{"compound": "In5 N6 Sc1", "space_group": "P31m", "method": "AK13", "theoretical band gap [eV]": 1.4}
{"compound": "Au1 Ba2 Cl1 O2", "space_group": "R3̄m", "method": "PET-MAD-S 1.6 (machine-learned potential)", "lowest optical phonon at the zone centre (negative if imaginary) [cm⁻¹]": 39.55, "mean lattice thermal conductivity at 300 K [W/(m K)]": 2.607, "lattice thermal conductivity across the c axis at 300 K [W/(m K)]": 2.979, "lattice thermal conductivity along the c axis at 300 K [W/(m K)]": 1.865, "mean lattice thermal conductivity at 300 K with a single isotope of each element [W/(m K)]": 2.620}
{"compound": "Cd2 Se3 Zn1", "space_group": "Cc", "method": "r²SCAN", "lowest optical phonon at the zone centre (negative if imaginary) [cm⁻¹]": 38.11}
{"compound": "sodium hydrosulfide (NaHS)", "space_group": "C2", "method": "r²SCAN", "remark": "doubtful", "volume [Å³ per atom]": 22}